Simulation summary

r²SCAN molecular dynamics run on Si(111), with one H on each top Si atom, then modified (H replaced by F: 2.6 per nm²), recoil ejection of SiF from the surface, kick along the outward normal to the group SiF as a whole, which has 3 Si-Si bonds to the surface and whose Si lies 1.62 Å below the highest atom, 1.15 nm² cell at 0 K, one trajectory after a recoil of 7.678 eV finished: gain in potential energy (at 10.3 fs) = 1.11 eV, gain in potential energy (at 20.8 fs) = 3.09 eV, gain in potential energy (at 34.3 fs) = 4.86 eV, gain in potential energy (at 52.3 fs) = 5.61 eV, gain in potential energy (at 74.8 fs) = 6.40 eV, gain in potential energy (at 107.8 fs) = 6.96 eV